formula; symmetry; case; method; result
InB3P4; I-42m; -; PET-OMAD-S (machine-learned potential); bulk modulus B 129 GPa
L12 PdCu3; -; biaxially strained by -0.8% in the (001) plane; MEAM (force field); "strain energy per atom 0.672 meV atom⁻¹; mean in-plane stress (negative in compression) -1.136 GPa"